Calculated properties

Within DFT-LDA, Cd2SSe (P4/mmm) (at 6 GPa) is found to have a (V − V$_0$)/V$_0$ of -5.912 %.

MgInAlO$_4$ (R3m, #160) (P = 2 GPa) was studied in GGA-PBEsol, where its (V − V$_0$)/V$_0$ equals -1.160 %.

hcp Cu (P6$_3$/mmc, #194) (P = 6 GPa) was studied in GGA-PBEsol, where its (V − V$_0$)/V$_0$ equals -3.303 %.

MgZnF4 (I41/amd) (at 7.5 GPa) was studied in GGA-PBE, where its (V − V$_0$)/V$_0$ equals -5.696 %.

HfV4C3 (P63/mmc) (at 2.5 GPa) was studied in r²SCAN, where its (V − V$_0$)/V$_0$ equals -1.110 %.

Sr2HfTiO6 (P4/mmm) (at 12 GPa) was studied in r²SCAN, where its (V − V$_0$)/V$_0$ equals -5.649 %.

stannite CuZn$_2$InSe$_4$ (P = 1.5 GPa) was studied in GGA-PBE, where its (V − V$_0$)/V$_0$ equals -2.538 %.

Au$_3$Ag$_2$Cu$_2$Al$_2$ (P3m1, #156) (P = 3 GPa) was studied in GGA-PBEsol, where its (V − V$_0$)/V$_0$ equals -1.979 %.

GeBiSbSe$_4$ (I$\bar{4}$m2, #119) (P = 4 GPa) was studied in GGA-PBEsol, where its (V − V$_0$)/V$_0$ equals -5.957 %.

Within GGA-PBEsol, Co$_3$PtPd$_8$Ni$_4$ (R3m, #160) (P = 16 GPa) is found to have a (V − V$_0$)/V$_0$ of -6.124 %.

Hf$_2$WMo$_3$N$_6$ (P3m1, #156) (P = 1.5 GPa) was studied in r²SCAN, where its (V − V$_0$)/V$_0$ equals -0.465 %.

Within GGA-PBE, W2AuAl5 (P4/mmm) (at 15 GPa) is found to have a (V − V$_0$)/V$_0$ of -7.816 %.

Within PBE+D3(BJ), NbMo$_3$S$_7$Se (P3m1, #156) (P = 4 GPa) is found to have a (V − V$_0$)/V$_0$ of -5.827 %.

Sc2PBr (P4/mmm) (at 8 GPa) was studied in GGA-PBEsol, where its (V − V$_0$)/V$_0$ equals -7.366 %.

Within GGA-PBEsol, ordered LiCl$_{0.8}$Br$_{0.2}$ (I4/mmm, #139) (P = 8 GPa) is found to have a (V − V$_0$)/V$_0$ of -15.39 %.

Within GGA-PBEsol, Mg$_2$SnGeO$_6$ (R3, #146) (P = 4 GPa) is found to have a (V − V$_0$)/V$_0$ of -2.383 %.

MgY$_4$ScOs$_2$ (R$\bar{3}$m, #166) (P = 1.5 GPa) was studied in GGA-PBE, where its (V − V$_0$)/V$_0$ equals -1.710 %.

GeSi4C5 (R3m) (at 1.5 GPa) was studied in rev-vdW-DF2, where its (V − V$_0$)/V$_0$ equals -1.835 %.

ordered LiCl$_{0.75}$Br$_{0.25}$ (R$\bar{3}$m, #166) (P = 8 GPa) was studied in GGA-PBE, where its (V − V$_0$)/V$_0$ equals -16.50 %.

Within r²SCAN, PbCdSeTe (R3m, #160) (P = 4.5 GPa) is found to have a (V − V$_0$)/V$_0$ of -6.881 %.

AlBN$_2$ (P3m1, #156) (P = 5 GPa) was studied in GGA-PBE, where its (V − V$_0$)/V$_0$ equals -1.953 %.

Within GGA-PBE, PbCdS2 (P3m1) (at 1.5 GPa) is found to have a (V − V$_0$)/V$_0$ of -3.578 %.

Zr5C3Si2 (R-3m) (at 3 GPa) was studied in DFT-LDA, where its (V − V$_0$)/V$_0$ equals -1.613 %.

Within r2SCAN+D3(BJ), lithium formate monohydrate (LiCH$_3$O$_3$) (P = 4 GPa) is found to have a (V − V$_0$)/V$_0$ of -12.66 %.